First-principles data

MoO(CH3)Cl3(ads) → MoOCl3(ads) + CH3(ads) on Mo(111) by harmonic transition-state theory on RPBE//rev-vdW-DF2 (remark: only an estimate, as no saddle converged; a reactant or product has no intact minimum; further bonds break past the saddle) → log10 of the forward rate constant in s⁻¹ (200 °C) 5.2, log10 of the forward rate constant in s⁻¹ (300 °C) 6.9, log10 of the forward rate constant in s⁻¹ (400 °C) 8.0
decomposition step of surface-bound cyclic C(CHCH)CCHCHCH to cyclic C(CHC)CCHCHCH plus adsorbed H on Rh(211) by harmonic transition-state theory on rev-vdW-DF2 (remark: this method missed its lab check on barriers) → log10 of the forward rate constant in s⁻¹ (200 °C) 7.8, log10 of the forward rate constant in s⁻¹ (300 °C) 8.8, log10 of the forward rate constant in s⁻¹ (400 °C) 9.5, log10 of the backward rate constant in s⁻¹ (300 °C, per site at unit coverages) 7.2
the reaction C2H2* → 2 CH* on Ir(111) precovered with 7.8 CH per nm², 1.03 nm² cell by harmonic transition-state theory on rev-vdW-DF2 (remark: this method missed its lab check on clean surfaces' barriers; the barrier may be too high, as the path starts above the reactants' lowest state) → log10 of the forward rate constant in s⁻¹ (200 °C) 0.7, log10 of the forward rate constant in s⁻¹ (300 °C) 2.9, log10 of the forward rate constant in s⁻¹ (400 °C) 4.4, log10 of the backward rate constant in s⁻¹ (300 °C, per site at unit coverages) 1.5
Al(C2H5)Br2_ad → Al(C2H5)Br_ad + Br_ad on Al-terminated γ-TiAl (110) by harmonic transition-state theory on rev-vdW-DF2 (remark: this method missed its lab check on barriers) → log10 of the forward rate constant in s⁻¹ (200 °C) 11.6, log10 of the forward rate constant in s⁻¹ (300 °C) 11.8, log10 of the forward rate constant in s⁻¹ (400 °C) 11.9, log10 of the backward rate constant in s⁻¹ (300 °C, per site at unit coverages) 12.0, log10 of the reaction probability per collision from the gas (300 °C) 0.0
the reaction Mo(NH)Cl3* → Mo(NH)Cl2* + Cl* on Mo/N-terminated β-Mo2N(001) by harmonic transition-state theory on optB88-vdW//rev-vdW-DF2 (remark: the same calculation in rev-vdW-DF2 missed its lab check on barriers; the program warned about an electronic state) → log10 of the forward rate constant in s⁻¹ (200 °C) 8.4, log10 of the forward rate constant in s⁻¹ (300 °C) 9.2, log10 of the forward rate constant in s⁻¹ (400 °C) 9.8, log10 of the backward rate constant in s⁻¹ (300 °C, per site at unit coverages) 9.7
reaction Zr(N(CH3)2)(Cp)* → Zr(Cp)* + N(CH3)2* on Si-terminated ZrSi2(021) (axes c < a < b) by harmonic transition-state theory on optB88-vdW//rev-vdW-DF2 (remark: the same calculation in rev-vdW-DF2 missed its lab check on barriers) → log10 of the forward rate constant in s⁻¹ (200 °C) 10.1, log10 of the forward rate constant in s⁻¹ (300 °C) 10.6, log10 of the forward rate constant in s⁻¹ (400 °C) 11.0, log10 of the backward rate constant in s⁻¹ (300 °C, per site at unit coverages) 4.5
elementary step SiHCl3* → SiHCl2* + Cl* at the Ni/Si-terminated (111) surface of NiSi by harmonic transition-state theory on optB88-vdW//rev-vdW-DF2 (remark: the same calculation in rev-vdW-DF2 missed its lab check on barriers; a lower path, on which other bonds change too, may exist) → log10 of the forward rate constant in s⁻¹ (200 °C) 4.9, log10 of the forward rate constant in s⁻¹ (300 °C) 6.2, log10 of the forward rate constant in s⁻¹ (400 °C) 7.1, log10 of the backward rate constant in s⁻¹ (300 °C, per site at unit coverages) -5.6, log10 of the reaction probability per collision from the gas (300 °C) -5.7
*RuO(OH) + *H → *RuO + *H2O on Ru(10-11) by harmonic transition-state theory on RPBE//rev-vdW-DF2 (remark: the saddle is only one stage's, and another may be higher; DFT didn't follow the whole path) → log10 of the forward rate constant in s⁻¹ (200 °C, per site at unit coverages) 2.8, log10 of the forward rate constant in s⁻¹ (300 °C, per site at unit coverages) 4.7, log10 of the forward rate constant in s⁻¹ (400 °C, per site at unit coverages) 6.1, log10 of the backward rate constant in s⁻¹ (300 °C, per site at unit coverages) 10.6
H loss from SiH4* to form SiH3* and H* on the Si-terminated (111) facet of C54-type TiSi2 already bearing 17.6 Ti adatoms per nm², lateral cell area: 1.36 nm² by harmonic transition-state theory on r2SCAN+rVV10//rev-vdW-DF2 (remark: the same calculation in rev-vdW-DF2 missed its lab check on clean surfaces' barriers; may include the slab's own magnetism; an adsorbed state may be short-lived; it may split as it lands; the program warned about an electronic state; the saddle is mainly another motion than the bond's breaking) → log10 of the forward rate constant in s⁻¹ (200 °C) 12.0, log10 of the forward rate constant in s⁻¹ (300 °C) 12.0, log10 of the forward rate constant in s⁻¹ (400 °C) 12.0
surface reaction CH3NC* → CH2NC* + H* on the Si-terminated MnP-type RhSi(011) surface (axes b < a < c) by harmonic transition-state theory on optB88-vdW//rev-vdW-DF2 (remark: the same calculation in rev-vdW-DF2 missed its lab check on barriers) → log10 of the forward rate constant in s⁻¹ (200 °C) 1.1, log10 of the forward rate constant in s⁻¹ (300 °C) 3.2, log10 of the forward rate constant in s⁻¹ (400 °C) 4.7, log10 of the backward rate constant in s⁻¹ (300 °C, per site at unit coverages) 3.5
CH3NC(CH2)NCH3(ads) → CH3NCNCH3(ads) + CH2(ads) on CoSi2(111) with Si termination by harmonic transition-state theory on rev-vdW-DF2 (remark: this method missed its lab check on barriers; no saddle, as the path falls straight to the products) → log10 of the forward rate constant in s⁻¹ (200 °C) 2.3, log10 of the forward rate constant in s⁻¹ (300 °C) 4.5, log10 of the forward rate constant in s⁻¹ (400 °C) 6.0, log10 of the backward rate constant in s⁻¹ (300 °C, per site at unit coverages) 3.3
reaction CO* → C* + O* on Al-terminated θ-CuAl2(001) by harmonic transition-state theory on optB88-vdW//rev-vdW-DF2 (remark: the same calculation in rev-vdW-DF2 missed its lab check on barriers) → log10 of the forward rate constant in s⁻¹ (200 °C) 9.4, log10 of the forward rate constant in s⁻¹ (300 °C) 10.0, log10 of the forward rate constant in s⁻¹ (400 °C) 10.5, log10 of the backward rate constant in s⁻¹ (300 °C, per site at unit coverages) -9.5, log10 of the reaction probability per collision from the gas (300 °C) -0.1
splitting of adsorbed SiH4 into adsorbed SiH3 and one hydrogen adatom on the silicon-terminated (10-11) plane of hexagonal MoSi2 by harmonic transition-state theory on rev-vdW-DF2 (remark: this method missed its lab check on barriers; the saddle is mainly another motion than the bond's breaking) → log10 of the forward rate constant in s⁻¹ (200 °C) 8.9, log10 of the forward rate constant in s⁻¹ (300 °C) 9.3, log10 of the forward rate constant in s⁻¹ (400 °C) 9.7, log10 of the backward rate constant in s⁻¹ (300 °C, per site at unit coverages) 2.6, log10 of the reaction probability per collision from the gas (300 °C) -2.3
elementary step CH3CH2CH2* → CH3CH2CH* + H* at the N/Ti-terminated (100) surface of TiN by harmonic transition-state theory on r2SCAN+rVV10//rev-vdW-DF2 (remark: the same calculation in rev-vdW-DF2 missed its lab check on barriers) → log10 of the forward rate constant in s⁻¹ (200 °C) -9.4, log10 of the forward rate constant in s⁻¹ (300 °C) -5.7, log10 of the forward rate constant in s⁻¹ (400 °C) -3.1, log10 of the backward rate constant in s⁻¹ (300 °C, per site at unit coverages) 6.1
surface reaction Ta(HCl)(NH2)* → Ta(NH2)* + HCl* on the N termination of ε-phase TaN(10-11) by harmonic transition-state theory on rev-vdW-DF2 (remark: this method missed its lab check on barriers; freeing the products takes more than this barrier; the barrier may be far too high, as the path may not begin at the reactant's lowest pose; a reactant or product has no intact minimum; further bonds break past the saddle) → log10 of the forward rate constant in s⁻¹ (200 °C) 8.7, log10 of the forward rate constant in s⁻¹ (300 °C) 9.3, log10 of the forward rate constant in s⁻¹ (400 °C) 9.7
reaction Ni(CH2CHCH2)(Cp)* → Ni(cyclo[CCHCHCHCH])(CH2CHCH2)* + H* on Al/Ni-terminated NiAl(110) by harmonic transition-state theory on r2SCAN+rVV10//rev-vdW-DF2 (remark: the same calculation in rev-vdW-DF2 missed its lab check on barriers) → log10 of the forward rate constant in s⁻¹ (200 °C) 6.1, log10 of the forward rate constant in s⁻¹ (300 °C) 7.1, log10 of the forward rate constant in s⁻¹ (400 °C) 7.9, log10 of the backward rate constant in s⁻¹ (300 °C, per site at unit coverages) -2.3, log10 of the reaction probability per collision from the gas (300 °C) -4.1
the reaction HCO* → CH* + O* on Si-terminated TaSi2(10-12) by harmonic transition-state theory on r2SCAN+rVV10//rev-vdW-DF2 (remark: the same calculation in rev-vdW-DF2 missed its lab check on barriers) → log10 of the forward rate constant in s⁻¹ (200 °C) 10.6, log10 of the forward rate constant in s⁻¹ (300 °C) 11.1, log10 of the forward rate constant in s⁻¹ (400 °C) 11.4
CH2C(CH)CH2(a) → CH2C(C)CH2(a) + H(a) on the Al-terminated (100) face of RuAl by harmonic transition-state theory on RPBE//rev-vdW-DF2 (remark: the barrier may be too low, as DFT didn't follow the whole path) → log10 of the forward rate constant in s⁻¹ (200 °C) -1.2, log10 of the forward rate constant in s⁻¹ (300 °C) 1.3, log10 of the forward rate constant in s⁻¹ (400 °C) 3.0, log10 of the backward rate constant in s⁻¹ (300 °C, per site at unit coverages) 5.1
reaction N2* → 2 N* on Ni-terminated δ-Ni2Si(100) (axes b < a < c) by harmonic transition-state theory on r2SCAN+rVV10//rev-vdW-DF2 (remark: the same calculation in rev-vdW-DF2 missed its lab check on barriers; a much lower path may exist) → log10 of the forward rate constant in s⁻¹ (200 °C) -15.1, log10 of the forward rate constant in s⁻¹ (300 °C) -10.5, log10 of the forward rate constant in s⁻¹ (400 °C) -7.3, log10 of the backward rate constant in s⁻¹ (300 °C, per site at unit coverages) -1.6, log10 of the reaction probability per collision from the gas (300 °C) -17.1
reaction Al(N(CH3)2)2* → Al(N(CH3)2)* + N(CH3)2* on Al-terminated Al3Ti(110) by harmonic transition-state theory on optB88-vdW//rev-vdW-DF2 (remark: the same calculation in rev-vdW-DF2 missed its lab check on barriers) → log10 of the forward rate constant in s⁻¹ (200 °C) 1.7, log10 of the forward rate constant in s⁻¹ (300 °C) 3.8, log10 of the forward rate constant in s⁻¹ (400 °C) 5.3, log10 of the backward rate constant in s⁻¹ (300 °C, per site at unit coverages) 9.1
dissociation of adsorbed CCCC into 2 adsorbed C2 on the Al/Rh-terminated RhAl(110) surface by harmonic transition-state theory on optB88-vdW//rev-vdW-DF2 (remark: the same calculation in rev-vdW-DF2 missed its lab check on barriers) → log10 of the forward rate constant in s⁻¹ (200 °C) 0.0, log10 of the forward rate constant in s⁻¹ (300 °C) 2.2, log10 of the forward rate constant in s⁻¹ (400 °C) 3.8, log10 of the backward rate constant in s⁻¹ (300 °C, per site at unit coverages) -1.9
CH2CCHC(CH2)OH* dissociation to CH2CCHC(CH2)O* + H* on Si-terminated PtSi(011) (cell axes ordered b < a < c) by harmonic transition-state theory on rev-vdW-DF2 (remark: this method missed its lab check on barriers; the barrier may be too low, as DFT didn't follow the whole path) → log10 of the forward rate constant in s⁻¹ (200 °C) 7.8, log10 of the forward rate constant in s⁻¹ (300 °C) 8.4, log10 of the forward rate constant in s⁻¹ (400 °C) 8.8, log10 of the backward rate constant in s⁻¹ (300 °C, per site at unit coverages) 1.9, log10 of the reaction probability per collision from the gas (300 °C) 0.0
reaction Cu(iPr-amd)* + O* → Cu(CH3CH(CH3)NC(CH3)NC(CH3)CH3)* + OH* on Cu(111), iPr-amd: N,N'-diisopropylacetamidinate by harmonic transition-state theory on optB88-vdW//rev-vdW-DF2 (remark: the same calculation in rev-vdW-DF2 missed its lab check on barriers) → log10 of the forward rate constant in s⁻¹ (200 °C, per site at unit coverages) 7.1, log10 of the forward rate constant in s⁻¹ (300 °C, per site at unit coverages) 8.3, log10 of the forward rate constant in s⁻¹ (400 °C, per site at unit coverages) 9.1, log10 of the backward rate constant in s⁻¹ (300 °C, per site at unit coverages) 1.1
reaction dmap* + H2O* → Hdmap* + OH* on Ni(111), Hdmap: 1-dimethylamino-2-propanol, dmap: 1-dimethylamino-2-propoxide by harmonic transition-state theory on rev-vdW-DF2 (remark: this method missed its lab check on barriers) → log10 of the forward rate constant in s⁻¹ (200 °C, per site at unit coverages) 7.0, log10 of the forward rate constant in s⁻¹ (300 °C, per site at unit coverages) 7.7, log10 of the forward rate constant in s⁻¹ (400 °C, per site at unit coverages) 8.2, log10 of the backward rate constant in s⁻¹ (300 °C, per site at unit coverages) 11.3
the reaction CH3CH2CH2* → CH3CHCH2* + H* on Al/Co-terminated CoAl(110) by harmonic transition-state theory on r2SCAN+rVV10//rev-vdW-DF2 (remark: the same calculation in rev-vdW-DF2 missed its lab check on barriers; the slab's lower magnetic state isn't used) → log10 of the forward rate constant in s⁻¹ (200 °C) 12.5, log10 of the forward rate constant in s⁻¹ (300 °C) 12.4, log10 of the forward rate constant in s⁻¹ (400 °C) 12.4, log10 of the backward rate constant in s⁻¹ (300 °C, per site at unit coverages) 4.3
the reaction CHNCH* → HCN* + CH* on Al/Ir-terminated IrAl(110) by harmonic transition-state theory on r2SCAN+rVV10//rev-vdW-DF2 (remark: the same calculation in rev-vdW-DF2 missed its lab check on barriers) → log10 of the forward rate constant in s⁻¹ (200 °C) -2.0, log10 of the forward rate constant in s⁻¹ (300 °C) 0.6, log10 of the forward rate constant in s⁻¹ (400 °C) 2.5, log10 of the backward rate constant in s⁻¹ (300 °C, per site at unit coverages) 1.8